1. wurtzite GaN (P63mc), Mn on Ga's site next to Sc on Ga's site, charge 0, spin 2, about Cs symmetry, nucleus: Mn with 4 N at 1.92 to 2.04 Å, part of the defect and with the most spin: r2SCAN on HSE06 geometries (remark: transition-metal guests' couplings missed their lab check; the orbital term is left out, and may be large) isotropic hyperfine constant a of ⁵⁵Mn -71.2 MHz, ⁵⁵Mn dipolar HFC constant (A∥ − A_iso)/2 19.9 MHz